DFT results

Crystal  Symmetry  Theory  Remark  Result
Na2SbNbO6  Fm-3m  DFT-r2SCAN  doubtful  hole mass (harmonic mean over directions) 1.507 m_e
Na2AgIn3S6  C2/m  DFT-PBEsol  -  hole mass (harmonic mean over directions) 0.460 m_e; shear modulus (Hill average) 29.82 GPa; Young's modulus (Hill average) 76.71 GPa; highest zone-centre vibration of the computed cell 285.5 cm⁻¹; energy of mixing from NaInS2 and AgInS2 in the R-3m structure -0.843 meV/atom; Poisson's ratio (Hill average) 0.286
AlSc2N3  C2/m  DFT-PBEsol  doubtful: the gap is so narrow that the bands may be inverted  hole mass (harmonic mean over directions) 0.416 m_e
ordered In0.5Ga0.5S  R3m  PBE+D3(BJ)  -  hole mass (harmonic mean over directions) 0.299 m_e; shear modulus (Hill average) 18.76 GPa; Young's modulus (Hill average) 47.15 GPa; elastic constant C11 85.40 GPa; elastic constant C12 26.60 GPa
Sc3AlInN5  P2/m  DFT-PBEsol  -  hole mass (harmonic mean over directions) 0.453 m_e; energy of mixing from Sc3In2N5 and Sc3Al2N5 in the R-3m structure 41.24 meV/atom
NbYLa2O7  Ama2  DFT-PBE  -  hole mass (harmonic mean over directions) 1.717 m_e
ordered Hf0.25Zr0.75O2  I-42m  DFT-PBEsol  doubtful  hole mass (harmonic mean over directions) 1.545 m_e
Sr2CaMgF8  I4/mmm  DFT-PBE  -  hole mass (harmonic mean over directions) 2.286 m_e